LDA predicts that wurtzite AlAs (P63mc) (+3% biaxial strain in the (0001) plane, other dimensions held) has a lowest optical phonon at the zone centre (negative if imaginary) of 71.68 cm⁻¹.

PBEsol predicts that PbSnMoO6 (P312) has a lowest optical phonon at the zone centre (negative if imaginary) of -53.51 cm⁻¹.

rigid-ion Morse (force field) predicts that Ca2ZrTiO6 (Amm2) (remark: doubtful: it relaxed to a cell whose proportions differ from the given one's by over 8%) has a lowest optical phonon at the zone centre (negative if imaginary) of -196.0 cm⁻¹.

PBEsol+D3(BJ) gives antifluorite Li₂Te (under uniaxial strain of +1.5% in the [001] direction) a lowest optical phonon at the zone centre (negative if imaginary) of 285.9 cm⁻¹.

LDA gives AlBN₂ (No. 160) (biaxial ε∥ = +2%, (0001) plane) a lowest optical phonon at the zone centre (negative if imaginary) of 312.1 cm⁻¹.

r2SCAN predicts that Y2CH2 (I-4m2) has a lowest optical phonon at the zone centre (negative if imaginary) of 133.8 cm⁻¹.

PET-OMat-S (machine-learned potential) gives Ni₄PdCuSn₂ (No. 166) a lowest optical phonon at the zone centre (negative if imaginary) of 75.09 cm⁻¹.

PET-OMAD-S (machine-learned potential) predicts that In₂AlNAs₂ (No. 8) has a lowest optical phonon at the zone centre (negative if imaginary) of 66.54 cm⁻¹.

GFN1-xTB (tight binding) predicts that Sn2Ge5C (R3m) has a lowest optical phonon at the zone centre (negative if imaginary) of 29.56 cm⁻¹.

PBE gives a 2D sheet of AuHO₂ a lowest optical phonon at the zone centre (negative if imaginary) of 229.6 cm⁻¹.

PET-MAD-S 1.6 (machine-learned potential) gives Mg₁₀TlGa (No. 5) a lowest optical phonon at the zone centre (negative if imaginary) of 54.17 cm⁻¹.

PBE gives IrZrP₂ (No. 129) a lowest optical phonon at the zone centre (negative if imaginary) of 55.41 cm⁻¹.

PET-OMat-S (machine-learned potential) gives CoRu₃AgCd₃ (No. 99) a lowest optical phonon at the zone centre (negative if imaginary) of 71.43 cm⁻¹.

PBEsol predicts that Cs₄HfGeCl₁₂ (No. 166) has a lowest optical phonon at the zone centre (negative if imaginary) of 25.20 cm⁻¹, a mean electronic relative permittivity of 2.998 and a long-wavelength refractive index (mean over directions) of 1.732.

MACE-MPA-0 (machine-learned potential) gives BAlAs2 (P-3m1) a lowest optical phonon at the zone centre (negative if imaginary) of -198.2 cm⁻¹.

SevenNet-0 (machine-learned potential) gives GeInSbSe₄ (No. 119) a lowest optical phonon at the zone centre (negative if imaginary) of -114.7 cm⁻¹.

SevenNet-l3i5 (machine-learned potential) predicts that BaPbZr₂O₆ (No. 38) has a lowest optical phonon at the zone centre (negative if imaginary) of -39.97 cm⁻¹.

PBE gives B2NP (R3m) a lowest optical phonon at the zone centre (negative if imaginary) of 301.8 cm⁻¹.

PET-MAD-S 1.6 (machine-learned potential) gives TaNbC₂ (No. 44) a lowest optical phonon at the zone centre (negative if imaginary) of 133.3 cm⁻¹.

PBEsol gives MoP (P-6m2) (+2.4% biaxial strain in the (0001) plane, other dimensions held) a lowest optical phonon at the zone centre (negative if imaginary) of 373.4 cm⁻¹.

r2SCAN predicts that Tl2CdGeTe4 (I-42m) (+2% uniaxial strain along [001]) has a lowest optical phonon at the zone centre (negative if imaginary) of 21.39 cm⁻¹.

PBEsol gives HgZnTe₂ (No. 156) (remark: doubtful) a lowest optical phonon at the zone centre (negative if imaginary) of 10.83 cm⁻¹.

PBE gives PtPdSi (P-62m) (-1.5% biaxial strain in the (0001) plane, other dimensions held) a lowest optical phonon at the zone centre (negative if imaginary) of 57.40 cm⁻¹.

PBE+D3(BJ) gives SrAu₂ (No. 191) (biaxial ε∥ = -1%, (0001) plane) a lowest optical phonon at the zone centre (negative if imaginary) of 48.48 cm⁻¹.

r2SCAN gives Pb₃ZrHf₂O₉ (No. 25) a lowest optical phonon at the zone centre (negative if imaginary) of -61.61 cm⁻¹, a mean electronic relative permittivity of 5.513 and a long-wavelength refractive index (mean over directions) of 2.348.

r²SCAN+rVV10 gives Ga₂TeSe (No. 186) (biaxial ε∥ = +1.5%, (0001) plane) a lowest optical phonon at the zone centre (negative if imaginary) of 17.49 cm⁻¹.

Tersoff (force field) predicts that GeSi₃ (No. 156) ((10-10) biaxial strain, ε∥ = +2%, ε⊥ = 0) has a lowest optical phonon at the zone centre (negative if imaginary) of 145.1 cm⁻¹.

GFN1-xTB (tight binding) gives In₅P₂As₃ (No. 44) a lowest optical phonon at the zone centre (negative if imaginary) of 14.23 cm⁻¹.

GFN1-xTB (tight binding) predicts that RuCo₃Si₈ (No. 12) has a lowest optical phonon at the zone centre (negative if imaginary) of -32.66 cm⁻¹.

LDA gives PtS₂ (No. 164) ((0001) biaxial strain, ε∥ = +2%, ε⊥ = 0) a lowest optical phonon at the zone centre (negative if imaginary) of 290.1 cm⁻¹.

PBEsol gives BiAsO₄ (No. 82) (pressure: 0.5 GPa) a lowest optical phonon at the zone centre (negative if imaginary) of 42.00 cm⁻¹.

PET-OMat-S+D3(BJ) (machine-learned potential) predicts that NaLi₅As₂ (No. 156) has a lowest optical phonon at the zone centre (negative if imaginary) of 81.18 cm⁻¹.